Relaxed structures from a DFT study of these cases:
- W on Zn's site with added H near the interface of amorphous HfO2 on amorphous InGaZn4O7
- W on Zn's site near the interface of amorphous HfO2 on amorphous InGaZn4O7

They can include metastable forms and reference structures, such as a clean host or a free molecule. Learned potentials proposed many of the starting structures, and made any amorphous part.

A periodic cell (Ga11HHf40In11O157WZn43, charge +5), relaxed in r2SCAN:
264
Lattice="11 0 0 0 11 0 0 0 26.5684" pbc="T T T"
O 4.359 8.599 0.139
O 10.977 7.047 0.522
O 2.938 6.47 0.656
In 1.744 2.366 0.786
O 6.766 8.951 0.89
O 9.803 9.445 0.864
Zn 5.783 1.71 0.963
Zn 7.333 7.051 1.072
Zn 0.285 10.715 1.085
O 6.207 5.454 1.328
O 1.43 4.326 1.405
Zn 2.853 8.334 1.464
In 8.071 10.43 1.519
O 1.875 9.887 1.832
O 5.214 10.98 1.835
Zn 4.475 6.054 1.868
O 0.063 1.505 2.015
Zn 10.21 7.84 2.128
O 8.053 1.211 2.539
O 2.798 1.772 2.486
O 5.716 2.836 2.51
Zn 3.379 10.91 2.486
O 9.027 4.012 2.552
Zn 7.053 4.192 2.57
Zn 5.633 9.094 2.628
Ga 9.513 2.281 2.735
O 8.478 7.118 2.719
O 4.296 7.774 2.884
Zn 1.582 5.019 3.159
Zn 6.295 0.876 3.484
O 3.612 5.298 3.489
In 3.955 3.165 3.598
O 0.172 6.343 3.593
O 7.144 9.891 3.592
Zn 1.133 1.727 3.741
In 9.146 5.531 4.032
O 10.24 9.046 3.972
Zn 8.215 8.462 4.248
O 1.901 3.404 4.399
O 10.105 1.825 4.491
O 7.199 4.699 4.522
Ga 3.692 6.91 4.542
O 3.958 10.557 4.453
O 2.21 8.157 4.551
Ga 0.414 7.79 4.705
Zn 10.129 10.871 4.661
O 5.289 2.011 4.877
O 1.208 0.13 5.191
Ga 2.579 9.787 5.299
Zn 6.529 3.26 5.585
O 8.309 7.059 5.606
O 5.119 7.343 5.667
Zn 1.141 4.463 5.834
O 10.159 4.808 5.838
Zn 6.566 6.034 5.852
Zn 4.485 0.697 5.952
Zn 9.661 2.905 6.082
O 2.535 5.858 6.051
O 9.236 10.658 6.384
O 0.219 7.768 6.558
Zn 5.807 8.832 6.585
O 6.15 10.742 6.699
Ga 1.298 1.12 6.759
O 5.544 4.545 6.832
O 7.885 2.388 6.88
O 0.512 2.738 6.951
O 2.884 9.215 7.081
Ga 7.862 0.516 7.154
In 9.531 6.387 7.239
O 3.081 0.978 7.344
Zn 2.076 7.374 7.276
Zn 10.349 9.41 7.29
Zn 3.806 5.124 7.364
O 0.69 10.836 8.062
O 7.83 5.445 8.159
O 6.288 8.294 8.436
Zn 5.555 0.432 8.455
In 6.687 3.707 8.458
O 9.33 8.204 8.464
Ga 2.668 10.369 8.554
O 5.302 2.229 8.728
Zn 0.68 3.76 8.653
O 2.639 4.05 8.746
O 10.846 5.513 8.718
O 3.349 6.711 8.659
O 7.604 0.289 9.031
Zn 3.412 2.322 9.087
Zn 4.4 8.178 9.256
O 4.428 10.192 9.422
In 6.794 6.556 9.582
Ga 0.5 0.761 9.729
O 10.974 2.468 9.879
O 2.081 8.875 9.893
O 2.344 0.668 9.973
O 5.33 5.075 10.03
In 6.848 9.6 10.138
In 10.005 8.832 10.224
In 3.236 5.355 10.32
Ga 10.234 5.834 10.366
O 7.32 3.343 10.555
O 10.257 10.8 10.588
Zn 7.645 1.463 10.706
O 8.477 6.349 10.888
O 5.707 7.997 10.914
O 0.265 7.329 11.036
O 3.909 2.457 11.148
O 6.26 0.196 11.428
In 4.111 0.372 11.353
Zn 5.504 3.591 11.379
O 8.404 9.128 11.527
W 1.854 8.311 11.611
Zn 10.53 2.625 11.747
Zn 8.347 4.494 11.728
O 10.377 4.594 11.694
O 3.343 7.081 11.67
O 2.212 4.716 12.097
O 3.595 9.414 12.215
O 1.143 9.797 12.241
O 8.866 1.664 12.341
Zn 2.4 2.733 12.297
Zn 9.338 10.768 12.328
Zn 8.12 7.518 12.624
Ga 4.886 7.817 12.602
O 0.809 1.854 12.999
Zn 0.557 5.518 13.049
H 3.379 9.806 13.086
O 5.053 4.102 13.214
Zn 6.31 0.074 13.414
O 6.392 7.001 13.376
O 1.413 7.413 13.395
O 4.346 0.543 13.553
O 8.178 4.288 13.606
Zn 3.33 4.895 13.765
O 9.46 6.816 13.829
O 10.064 10.048 13.937
Zn 0.91 10.983 13.897
Ga 8.355 2.485 14.031
O 6.637 1.894 14.099
Zn 6.395 5.095 14.086
Zn 10.7 8.208 14.247
O 7.136 9.584 14.24
O 2.825 2.956 14.283
O 4.39 8.187 14.422
O 10.948 4.51 14.608
Hf 4.767 2.381 14.756
O 2.219 9.839 14.911
Hf 0.875 2.725 15.027
O 9.652 1.987 15.24
Hf 9.22 5.387 15.322
Hf 2.454 7.761 15.333
Zn 4.135 10.328 15.277
O 2.925 5.79 15.411
Hf 6.393 7.901 15.464
Hf 8.693 10.177 15.512
O 7.193 5.988 15.627
O 0.965 0.891 15.692
O 4.987 3.973 16.004
O 0.549 7.723 15.967
O 4.686 1.032 16.243
O 8.134 3.857 16.219
O 8.298 8.358 16.216
O 7.623 0.575 16.46
O 5.544 9.407 16.62
O 10.315 9.87 16.632
O 1.753 3.375 16.745
O 5.323 6.782 16.973
Hf 1.33 10.35 16.977
O 9.7 6.028 17.144
O 2.85 8.8 17.079
Hf 8.781 2.188 17.247
Hf 3.27 4.718 17.184
Hf 6.575 4.794 17.399
Hf 10.207 7.951 17.572
Hf 5.875 0.237 17.701
O 2.013 0.757 18.14
O 10.211 3.531 18.103
O 10.203 0.996 18.237
Hf 4.37 7.978 18.203
O 7.241 2.957 18.324
O 2.938 6.351 18.349
Hf 0.9 2.344 18.504
O 4.84 4.358 18.473
O 0.529 9.267 18.646
O 7.609 5.894 18.766
O 8.808 8.689 18.922
O 4.811 9.944 18.924
O 7.516 0.383 18.962
O 2.283 3.899 19.136
O 5.13 1.561 19.215
Hf 9.511 5.156 19.212
O 0.15 6.715 19.189
Hf 9.325 10.657 19.589
O 5.559 7.469 19.818
Hf 4.169 3.31 20.087
Hf 1.743 5.688 20.145
Hf 7.187 2.061 20.332
Hf 7.618 7.711 20.266
O 8.611 3.683 20.433
Hf 4.367 0.036 20.548
O 0.591 2.048 20.477
Hf 1.12 8.9 20.502
O 2.412 10.411 20.599
O 2.673 7.562 20.709
O 8.961 1.185 20.843
O 10.893 4.697 20.767
O 8.909 6.425 20.954
O 10.832 10.407 21.029
O 3.33 1.754 21.118
O 5.881 3.494 21.09
O 3.452 4.924 21.248
O 8.295 9.57 21.263
O 6.157 0.571 21.432
Hf 10.008 2.791 21.575
Hf 4.664 7.406 21.698
Hf 1.57 0.851 21.852
O 4.714 9.48 21.853
O 10.933 7.94 22.015
O 6.692 7.994 22.146
O 1.348 5.862 22.348
Hf 10.117 5.927 22.522
O 7.78 2.533 22.706
O 5.705 5.917 22.663
Hf 6.61 10.042 22.661
O 1.554 3.026 22.836
O 1.49 9.675 22.921
Hf 9.909 9.87 22.863
O 10.805 1.104 23.002
Hf 6.461 4.092 22.98
O 10.21 3.941 23.247
Hf 2.759 4.489 23.161
O 3.558 7.385 23.387
Hf 1.518 7.656 23.438
O 8.203 5.469 23.478
O 4.536 3.46 23.563
O 8.269 10.852 23.606
O 2.587 0.822 23.654
O 8.854 8.222 23.74
Hf 7.086 7.1 24.091
O 5.707 0.633 24.253
O 10.934 6.705 24.445
O 6.067 8.946 24.496
Hf 7.703 1.518 24.595
Hf 0.335 2.489 24.553
O 10.757 9.682 24.749
Hf 4.05 1.816 24.75
O 2.417 5.666 24.822
Hf 1.837 10.409 24.905
O 7.057 3.547 24.998
Zn 9.002 4.198 24.968
O 9.442 2.071 25.23
O 5.583 6.167 25.279
O 2.106 8.429 25.267
O 2.249 2.93 25.369
Hf 3.855 7.146 25.458
Hf 9.876 8.063 25.621
O 10.831 4.155 25.745
O 3.65 0.031 25.846
O 8.187 7.008 25.896
O 0.865 0.828 26.028
Hf 5.523 10.106 26.07
Zn 5.795 4.434 26.235
O 4.739 2.787 26.37
Hf 1.087 5.545 26.41
O 7.093 0.55 26.453

A periodic cell (Ga11HHf40In11O157WZn43, charge +5), relaxed in r2SCAN:
264
Lattice="11 0 0 0 11 0 0 0 26.5684" pbc="T T T"
O 4.352 8.611 0.151
O 10.967 7.064 0.542
O 2.923 6.489 0.665
In 1.753 2.394 0.765
O 6.754 8.964 0.9
O 9.791 9.464 0.88
Zn 5.767 1.723 0.971
Zn 7.319 7.062 1.079
Zn 0.269 10.745 1.083
O 6.185 5.469 1.331
O 1.432 4.344 1.394
Zn 2.833 8.351 1.467
In 8.058 10.445 1.527
O 1.86 9.909 1.821
O 5.197 10.995 1.847
Zn 4.456 6.066 1.88
O 0.043 1.535 2
Zn 10.193 7.864 2.143
O 8.026 1.231 2.538
O 2.781 1.79 2.477
O 5.691 2.86 2.51
Zn 3.36 10.925 2.495
O 9.003 4.032 2.553
Zn 7.032 4.21 2.572
Zn 5.617 9.108 2.63
Ga 9.491 2.299 2.726
O 8.457 7.134 2.731
O 4.279 7.792 2.891
Zn 1.56 5.033 3.152
Zn 6.272 0.88 3.489
O 3.587 5.317 3.504
In 3.931 3.179 3.601
O 0.148 6.342 3.609
O 7.125 9.906 3.601
Zn 1.109 1.747 3.719
In 9.118 5.548 4.039
O 10.225 9.045 3.97
Zn 8.2 8.482 4.261
O 1.875 3.418 4.397
O 10.079 1.838 4.481
O 7.176 4.716 4.528
Ga 3.669 6.937 4.54
O 2.177 8.165 4.542
O 3.928 10.559 4.463
Zn 10.114 10.88 4.641
Ga 0.386 7.787 4.724
O 5.259 2.008 4.871
O 1.175 0.146 5.157
Ga 2.537 9.796 5.294
Zn 6.498 3.263 5.562
O 8.267 7.09 5.632
O 5.085 7.331 5.692
Zn 1.094 4.48 5.822
O 10.116 4.832 5.848
Zn 6.549 6.028 5.886
Zn 4.461 0.7 5.967
Zn 9.622 2.926 6.064
O 2.475 5.882 6.066
O 9.175 10.629 6.331
Zn 5.844 8.823 6.544
O 0.163 7.78 6.574
Ga 1.255 1.141 6.722
O 6.122 10.731 6.682
O 5.503 4.526 6.824
O 7.853 2.389 6.853
O 0.468 2.756 6.934
Ga 7.826 0.522 7.105
O 2.791 9.21 7.078
O 3.026 0.982 7.317
Zn 3.774 5.134 7.305
In 9.492 6.412 7.265
Zn 2.021 7.378 7.314
Zn 10.27 9.422 7.3
O 0.628 10.864 8.018
O 7.783 5.424 8.118
In 6.644 3.67 8.446
O 6.326 8.274 8.408
Zn 5.566 0.348 8.494
O 9.3 8.236 8.545
Ga 2.591 10.37 8.533
Zn 0.632 3.783 8.627
O 5.277 2.163 8.669
O 2.612 4.032 8.688
O 10.834 5.548 8.725
O 3.345 6.746 8.686
O 7.604 0.271 8.981
Zn 3.388 2.29 9.026
Zn 4.461 8.196 9.212
O 4.331 10.158 9.363
In 6.796 6.515 9.585
Ga 0.452 0.788 9.682
O 2.296 0.669 9.948
O 10.944 2.492 9.86
O 1.767 8.874 9.909
O 5.336 5.022 10.003
In 7.07 9.507 10.081
In 3.249 5.296 10.235
In 10.278 8.793 10.216
Ga 10.274 5.852 10.405
O 7.299 3.274 10.536
O 10.2 10.808 10.507
Zn 7.671 1.404 10.681
O 8.463 6.258 10.886
O 5.754 8.001 10.887
O 3.885 2.454 11.098
O 0.307 7.242 11.2
In 4.117 0.332 11.29
O 6.301 0.086 11.362
Zn 5.5 3.544 11.376
O 8.556 9.03 11.505
Zn 10.562 2.6 11.747
Zn 8.369 4.405 11.684
O 10.392 4.549 11.681
W 1.932 8.551 11.731
O 3.442 6.926 11.793
O 3.588 9.328 11.989
O 2.26 4.787 12.165
O 1.058 9.965 12.25
O 8.891 1.625 12.325
Zn 2.445 2.739 12.322
H 2.947 6.216 12.294
Zn 9.365 10.714 12.285
Zn 8.197 7.431 12.587
Ga 4.968 7.911 12.601
O 0.831 1.904 13.035
Zn 0.431 5.616 13.033
O 5.106 4.047 13.228
Zn 6.362 0.052 13.348
O 4.387 0.618 13.392
O 6.429 7.027 13.379
O 1.519 7.55 13.377
O 8.217 4.273 13.586
O 9.589 6.774 13.779
Zn 3.412 4.785 13.899
Zn 0.822 0.073 13.981
Ga 8.399 2.469 14.005
Zn 6.45 5.104 14.032
O 10.045 10.068 13.954
O 6.694 1.845 14.111
O 2.879 2.899 14.312
Zn 10.708 8.244 14.303
O 7.125 9.611 14.321
O 4.458 8.375 14.423
O 10.983 4.54 14.629
Hf 4.838 2.321 14.782
Zn 3.965 10.367 14.849
O 2.077 9.858 14.94
Hf 0.919 2.778 15.06
O 9.678 1.991 15.235
Hf 9.255 5.393 15.348
Hf 2.494 7.799 15.349
O 2.974 5.83 15.409
Hf 6.457 7.891 15.509
O 7.223 5.978 15.607
Hf 8.727 10.169 15.55
O 0.98 0.966 15.784
O 5.004 3.894 16.026
O 0.6 7.649 15.958
O 4.718 0.789 16.105
O 8.43 8.288 16.138
O 8.168 3.867 16.218
O 7.657 0.559 16.508
O 10.393 9.852 16.631
O 1.796 3.447 16.764
O 5.264 6.669 16.916
O 5.848 9.195 16.945
O 2.948 8.832 17.036
Hf 1.397 10.377 17.015
Hf 8.808 2.191 17.23
Hf 3.31 4.79 17.226
O 9.734 6.017 17.167
Hf 6.588 4.779 17.389
Hf 10.284 7.936 17.586
Hf 5.866 0.154 17.703
O 10.223 3.532 18.106
O 2.05 0.793 18.191
Hf 4.458 7.99 18.184
O 10.195 0.987 18.251
O 7.253 2.931 18.306
O 2.951 6.393 18.402
Hf 0.914 2.367 18.516
O 4.861 4.365 18.493
O 0.658 9.214 18.625
O 7.612 5.888 18.743
O 8.872 8.677 18.922
O 4.685 9.974 18.928
O 7.46 0.315 19.005
O 5.125 1.564 19.21
O 2.288 3.92 19.161
Hf 9.509 5.157 19.221
O 0.159 6.705 19.21
Hf 9.296 10.668 19.599
O 5.581 7.489 19.827
Hf 4.167 3.315 20.099
Hf 1.737 5.688 20.192
Hf 7.164 2.056 20.308
Hf 7.637 7.735 20.275
O 8.594 3.684 20.423
O 0.562 2.06 20.476
Hf 1.125 8.907 20.523
Hf 4.348 0.057 20.563
O 2.401 10.422 20.653
O 8.934 1.193 20.842
O 10.875 4.702 20.788
O 2.642 7.552 20.819
O 8.894 6.423 20.963
O 10.812 10.398 21.02
O 3.313 1.773 21.124
O 5.883 3.49 21.098
O 3.45 4.913 21.286
O 8.284 9.57 21.261
O 6.142 0.589 21.448
Hf 9.975 2.8 21.585
Hf 4.669 7.407 21.713
O 4.72 9.482 21.849
Hf 1.547 0.877 21.86
O 10.935 7.917 22.018
O 6.698 7.997 22.161
O 1.339 5.827 22.384
Hf 10.105 5.937 22.544
O 7.801 2.547 22.726
O 5.71 5.917 22.675
Hf 6.602 10.051 22.664
O 1.527 3.001 22.822
O 1.426 9.671 22.945
Hf 9.922 9.863 22.88
O 10.783 1.101 23.009
Hf 6.46 4.09 22.988
Hf 2.743 4.45 23.194
O 10.199 3.943 23.262
O 3.588 7.423 23.414
Hf 1.542 7.639 23.429
O 8.201 5.471 23.499
O 2.591 0.802 23.649
O 4.538 3.449 23.565
O 8.27 10.849 23.607
O 8.873 8.209 23.739
Hf 7.084 7.107 24.102
O 5.707 0.633 24.254
O 10.949 6.717 24.466
O 6.075 8.955 24.507
Hf 7.704 1.516 24.599
Hf 0.314 2.496 24.555
Hf 4.049 1.802 24.748
O 2.424 5.683 24.823
O 10.727 9.721 24.79
Hf 1.819 10.408 24.912
O 7.043 3.543 25.011
Zn 8.989 4.198 24.987
O 9.433 2.075 25.256
O 2.247 2.957 25.322
O 5.583 6.173 25.29
O 2.092 8.431 25.269
Hf 3.858 7.157 25.473
Hf 9.877 8.077 25.636
O 3.643 0.032 25.849
O 10.827 4.166 25.753
O 8.182 7.032 25.908
O 0.873 0.858 26.029
Hf 5.519 10.113 26.077
Zn 5.776 4.433 26.242
O 4.708 2.787 26.375
Hf 1.076 5.573 26.403
O 7.08 0.56 26.46

A periodic cell (Ga11HHf40In11O157WZn43, charge +5), relaxed in r2SCAN:
264
Lattice="11 0 0 0 11 0 0 0 26.5684" pbc="T T T"
O 4.371 8.634 0.118
O 10.978 7.075 0.539
O 2.931 6.514 0.649
In 1.727 2.401 0.792
O 6.782 9.001 0.86
O 9.8 9.476 0.872
Zn 5.773 1.748 0.991
Zn 7.319 7.086 1.063
Zn 0.284 10.745 1.092
O 6.187 5.498 1.332
O 1.454 4.368 1.412
Zn 2.829 8.393 1.379
In 8.081 10.486 1.501
Zn 4.438 6.059 1.84
O 5.196 0.027 1.868
O 1.858 9.907 1.875
O 0.027 1.542 2.015
Zn 10.18 7.869 2.128
O 8.001 1.267 2.528
O 2.768 1.788 2.498
O 5.663 2.915 2.514
Zn 3.366 10.929 2.53
O 8.99 4.048 2.576
Zn 7.02 4.242 2.584
Zn 5.661 9.144 2.561
Ga 9.476 2.315 2.742
O 8.448 7.149 2.729
O 4.316 7.841 2.818
Zn 1.561 5.057 3.176
Zn 6.268 0.863 3.502
O 3.586 5.369 3.526
In 3.916 3.193 3.606
O 0.135 6.341 3.621
O 7.151 9.924 3.581
Zn 1.1 1.748 3.732
O 10.237 9.057 3.943
In 9.091 5.568 4.054
Zn 8.194 8.491 4.262
O 1.867 3.427 4.403
Ga 3.804 7.03 4.429
O 10.067 1.835 4.494
O 7.152 4.739 4.55
O 3.928 10.539 4.494
Zn 10.103 10.876 4.646
Ga 0.37 7.796 4.708
O 2.212 8.09 4.662
O 5.245 1.984 4.858
O 1.16 0.13 5.164
Ga 2.529 9.796 5.317
Zn 6.496 3.242 5.523
O 8.261 7.116 5.642
O 5.097 7.327 5.707
Zn 0.996 4.426 5.834
O 10.053 4.818 5.858
Zn 4.463 0.705 6.005
Zn 6.558 6.003 5.984
Zn 9.587 2.912 6.08
O 2.389 5.697 6.252
O 9.164 10.614 6.334
O 0.128 7.788 6.556
Zn 5.856 8.821 6.563
Ga 1.226 1.121 6.737
O 6.113 10.724 6.707
O 7.827 2.377 6.849
O 5.45 4.449 6.795
O 0.438 2.735 6.961
Ga 7.815 0.512 7.104
Zn 2.065 7.36 7.095
O 2.769 9.194 7.099
O 2.996 0.969 7.319
Zn 3.671 4.739 7.253
In 9.479 6.426 7.28
Zn 10.249 9.419 7.339
O 7.682 5.451 8.015
O 0.614 10.843 8.033
In 6.612 3.645 8.426
O 6.332 8.257 8.414
Ga 2.583 10.375 8.541
Zn 5.599 0.323 8.564
O 5.237 2.138 8.586
O 9.312 8.246 8.62
Zn 0.643 3.774 8.66
O 10.764 5.505 8.738
O 2.622 4.044 8.815
O 7.627 0.263 8.983
O 3.119 6.974 8.957
Zn 3.383 2.266 9.112
H 2.407 7.576 9.346
Zn 4.568 8.243 9.361
O 4.303 10.165 9.368
In 6.793 6.476 9.599
Ga 0.443 0.775 9.699
O 10.933 2.475 9.873
O 2.283 0.656 9.964
O 5.273 5.033 9.952
O 1.717 8.798 9.969
In 7.227 9.456 10.072
In 10.419 8.738 10.263
In 3.221 5.318 10.428
Ga 10.25 5.784 10.436
O 7.263 3.265 10.502
O 10.253 10.754 10.548
Zn 7.641 1.392 10.71
O 8.44 6.199 10.89
O 5.855 7.982 10.915
O 3.936 2.389 11.112
O 0.357 7.106 11.246
O 6.318 0.021 11.337
In 4.108 0.266 11.325
Zn 5.495 3.557 11.375
O 8.651 8.962 11.527
Zn 8.326 4.351 11.719
O 10.321 4.481 11.707
Zn 10.581 2.558 11.778
W 2.011 8.379 11.842
O 3.459 6.908 11.891
O 3.647 9.291 12.001
O 2.12 4.637 12.114
O 8.881 1.604 12.307
Zn 2.453 2.671 12.296
O 1.191 9.852 12.318
Zn 9.379 10.692 12.291
Zn 8.208 7.388 12.602
Ga 4.962 7.861 12.614
O 0.858 1.844 13.047
Zn 0.415 5.547 13.028
O 5.081 4.134 13.179
Zn 6.331 0.027 13.331
O 4.362 0.608 13.409
O 6.45 7.041 13.424
O 1.488 7.503 13.468
O 8.184 4.228 13.617
Zn 3.358 4.993 13.649
O 9.614 6.713 13.785
O 10.086 10.034 13.931
Zn 0.842 0.041 13.975
O 6.628 1.855 14.008
Ga 8.355 2.415 14.007
Zn 6.422 5.104 14.096
O 2.936 2.974 14.267
Zn 10.679 8.217 14.346
O 7.155 9.65 14.331
O 4.469 8.389 14.466
O 10.949 4.415 14.629
Hf 4.835 2.355 14.767
Zn 3.986 10.364 14.878
Hf 1.087 2.801 15.048
O 2.087 9.87 14.996
O 9.442 1.63 15.244
O 3.004 5.832 15.34
Hf 9.264 5.353 15.356
Hf 2.515 7.808 15.406
Hf 6.502 7.922 15.523
Hf 8.754 10.303 15.512
O 7.261 5.982 15.643
O 0.957 1.016 15.789
O 5.101 3.924 15.996
O 0.611 7.663 15.997
O 4.699 0.836 16.116
O 8.459 8.354 16.126
O 8.212 3.811 16.205
O 7.556 0.534 16.559
O 10.388 9.889 16.612
O 1.889 3.467 16.77
O 5.255 6.668 16.913
O 5.818 9.2 16.95
Hf 1.377 10.404 17.025
O 2.927 8.855 17.101
Hf 3.381 4.837 17.16
O 9.734 6.028 17.157
Hf 8.777 2.14 17.255
Hf 6.62 4.772 17.397
Hf 10.238 7.975 17.555
Hf 5.841 0.172 17.71
O 10.233 3.53 18.087
O 2.052 0.818 18.192
Hf 4.467 8.007 18.188
O 10.196 0.988 18.263
O 7.257 2.958 18.326
O 2.949 6.394 18.357
Hf 0.929 2.398 18.516
O 4.88 4.374 18.473
O 0.59 9.261 18.637
O 7.632 5.908 18.752
O 8.839 8.702 18.92
O 7.471 0.366 19.02
O 4.708 9.972 18.966
O 5.12 1.58 19.219
O 2.29 3.927 19.184
Hf 9.534 5.167 19.206
O 0.16 6.723 19.2
Hf 9.299 10.675 19.609
O 5.586 7.475 19.824
Hf 4.168 3.33 20.081
Hf 1.75 5.716 20.15
Hf 7.175 2.073 20.33
Hf 7.64 7.725 20.261
O 8.611 3.697 20.423
O 0.575 2.075 20.477
Hf 1.126 8.926 20.511
Hf 4.355 0.073 20.578
O 2.403 10.443 20.645
O 10.892 4.714 20.78
O 2.663 7.582 20.758
O 8.947 1.203 20.863
O 8.916 6.434 20.953
O 10.823 10.422 21.032
O 3.321 1.796 21.134
O 5.881 3.513 21.097
O 3.476 4.965 21.262
O 8.295 9.58 21.272
O 6.148 0.602 21.461
Hf 9.99 2.813 21.58
Hf 4.669 7.418 21.699
Hf 1.559 0.893 21.858
O 4.726 9.49 21.856
O 10.934 7.95 22.022
O 6.705 7.998 22.144
O 1.349 5.872 22.361
Hf 10.126 5.944 22.519
O 7.793 2.563 22.718
O 5.703 5.937 22.689
Hf 6.621 10.05 22.65
O 1.556 3.044 22.843
O 1.456 9.693 22.943
Hf 9.921 9.89 22.876
O 10.8 1.125 23.015
Hf 6.458 4.111 22.981
Hf 2.766 4.505 23.157
O 10.214 3.958 23.26
O 3.57 7.427 23.396
Hf 1.527 7.671 23.436
O 8.21 5.489 23.477
O 4.54 3.476 23.573
O 8.27 10.871 23.611
O 2.586 0.837 23.658
O 8.863 8.241 23.748
Hf 7.095 7.116 24.09
O 5.702 0.654 24.273
O 10.948 6.727 24.461
O 6.075 8.967 24.485
Hf 7.704 1.543 24.592
Hf 0.327 2.517 24.557
Hf 4.04 1.84 24.761
O 2.431 5.688 24.822
O 10.742 9.72 24.776
Hf 1.826 10.432 24.909
O 7.057 3.572 25.004
Zn 8.998 4.224 24.975
O 9.439 2.092 25.244
O 5.594 6.193 25.293
O 2.099 8.452 25.277
O 2.242 2.953 25.375
Hf 3.869 7.172 25.444
Hf 9.88 8.085 25.627
O 10.828 4.18 25.764
O 3.644 0.054 25.854
O 8.193 7.026 25.902
O 0.866 0.852 26.045
Hf 5.529 10.147 26.035
Zn 5.795 4.454 26.238
O 4.735 2.812 26.378
Hf 1.085 5.579 26.403
O 7.081 0.591 26.459
